Calculated properties

Crystal	Case	Method	Remark	Result
O vacancy in a stack of amorphous Al₂O₃ sandwiched between TiN(001) electrodes	within the amorphous Al₂O₃ layer, d = 5.3 Å from the electrode's outermost plane, interface 2, 3 Al neighbours, 8.6×10¹³ cm^-2	HSE06	one site in one model	equilibrium defect charge state at the electrode's Fermi level 0.00 e; minimum Al–Al separation across the vacancy 2.68 angstrom
the gas-phase dissociative electron attachment e⁻ + TiF4(OH2) → TiF3(OH2) + F⁻	-	B2GP-PLYP-D3(BJ)//ωB97X-D3(BJ)	not checked against measurements	thermodynamic threshold (T = 0 K) 2.09 eV
initially adsorbate-free monoclinic HfO₂(001) (restructured, HBr uptake of 5.7 molecules nm⁻²)	cell area 1.05 nm²	r²SCAN+rVV10	a rebuilt layer, which a real surface needn't reach; from a provisional projection	pre-modification mean ICOHP of the back bonds to O that survive, at surface Hf that becomes bonded to 1 added Br -5.39 eV; mean ICOHP per intact Hf–O back bond in the modified surface, surface Hf carrying 1 added Br -4.81 eV
Hf₀.₅Zr₀.₅O₂:Zn (Pca2₁, 3.12% cation-site substitution, 1.56% of O sites vacant for charge balance)	(001) thin film under +2% epitaxial strain, equal biaxial, one Zr₁₆Hf₁₅ZnO₆₃ SQS supercell, single-domain, Cartesian 1 along the longest lattice vector of the polar cell, 3 along +P with fluorite as the zero of polarization	r²SCAN+rVV10	-	clamped-ion e33 0.56 C/m²; relaxed-ion minus clamped-ion piezoelectric constant e33 -2.51 C/m²; clamped-ion elastic constant C33 413 GPa
surface reaction Ru(PF₂)₂(PF₃)_ads → Ru(PF₂)(PF₃)_ads + PF₂_ads over Ru(0001)	-	harmonic transition-state theory on rev-vdW-DF2	this method missed its lab check on barriers	log10(k_rev/s⁻¹) at 300 °C, per site at unit coverages 7.9
gas-phase reaction MoO2(tBu-amd)2 + H2 → MoO2H(tBu-amd) + HtBu-amd	tBu-amd: N,N'-di-tert-butylacetamidinato	transition-state theory on ωB97M(2)//PBE0-D3(BJ)	not checked against measurements	log10(k′/s⁻¹), with k′ the pseudo-first-order rate constant at 100 Pa co-reactant and 200 °C -13.3; log10(k′/s⁻¹), with k′ the pseudo-first-order rate constant at 100 Pa co-reactant and 300 °C -10.4; log10(k′/s⁻¹), with k′ the pseudo-first-order rate constant at 100 Pa co-reactant and 400 °C -8.4
decomposition of surface-bound Mo(CH₂CHCHCH₂)₂ to surface-bound Mo(CH₂CHCHCH₂)(CH₂CHCCH₂) and hydrogen adatom on Mo(110)	-	harmonic transition-state theory on RPBE//rev-vdW-DF2	the barrier may be far too high, as the path may not begin at the reactant's lowest pose	log10 of the forward rate constant in s⁻¹ at 200 °C 5.2; log10 of the forward rate constant in s⁻¹ at 300 °C 6.6; log10 of the forward rate constant in s⁻¹ at 400 °C 7.6; log10(k_rev/s⁻¹) at 300 °C, per site at unit coverages 4.1
amorphous SiO₂ with 4.1 OH groups per square nanometer	reaction O-H* + (O)2SiH(NMe2)* → (O)3SiH* + HNMe2 (later ligand exchange; following O-H* + SiH(NMe2)3 → O-SiH(NMe2)2* + HNMe2 and then O-H* + O-SiH(NMe2)2* → (O)2SiH(NMe2)* + HNMe2; the grafted Si is bonded to two O of the surface), surface supercell of 1.45 nm²	ωB97M-V//r²SCAN+rVV10	not checked against measurements; one patch of a glass that a learned potential made	overall reaction energy to separated products, best site found 1.04 eV